| compound | space group | case | method | remark | result |
|---|---|---|---|---|---|
| ZnCd3SeTe3 | P3m1, #156 | - | mBJ | - | median energy of the optical transitions 5.114 eV |
| RhIrMn3Se8 | Cm, #8 | at 4 GPa | HSE12s | not the ground state | net magnetic moment 0.85 μB/atom |
| C6H8Cl6Cu2N4 | P-1 | -2.4% biaxial strain in the (001) plane | r2SCAN+D3(BJ) | not the ground state; doubtful | hole mass (harmonic mean over directions) 1.512 m_e |
| Ni2LaGe | Cmcm, #63 | -0.8% biaxial strain in the (001) plane | r2SCAN | - | longest distance from Ge to its first shell of neighbours 2.447 Å; strain normal to the (001) plane 0.891 % |
| Hg2ZnAu2Y2 | P-1, #2 | P-1 order with 25% unlike pairs | HSE06 | doubtful: it includes the strain energy of another functional's geometry | energy relative to the Cm order 13.71 meV/atom |
| RuCrMo2N4 | P3m1, #156 | P3m1 order with 9% unlike pairs | HSE06 | - | calculated band gap 0.00 eV |
| InRuMg | Amm2, #38 | -1.2% biaxial strain in the (001) plane | PBEsol | - | volume 16.5 Å³/atom |
| Sn4AuPd | P4/mmm, #123 | - | HSE06 | doubtful: it includes the strain energy of another functional's geometry | formation energy -0.25 eV/atom |
| ZrGe | Pnma | at 4 GPa | SCAN | - | density of states within about 0.2 eV of the Fermi level 0.212 states/eV per atom |
| trichloroborane (BCl3) | P6_3/m, #176 | at 8 GPa | PBEsol+D3 | - | bulk modulus 52 GPa |
| famatinite-type Cu3SbSe4 | - | - | LDA | - | density of states within about 0.2 eV of the Fermi level 0.310 states/eV per atom |
| Li3SbO4 | C2/m | - | GW (G0W0@r2SCAN) | - | calculated band gap 5.14 eV |
| Sn2In2Au5 | P-3m1, #164 | - | HSE06 | - | density of states within about 0.2 eV of the Fermi level 0.299 states/eV per atom |
| Cd3S2Te | Cm, #8 | +1.5% biaxial strain in the (001) plane | PBE0-1/3 | - | calculated band gap 2.60 eV |
| TcK2FCl5 | I4mm, #107 | - | SevenNet-0 (machine-learned potential) | - | lowest optical phonon at the zone centre (negative if imaginary) -43.51 cm⁻¹ |
| In4GaP4As | I-4m2 | - | GFN1-xTB (tight binding) | - | bulk modulus 67 GPa |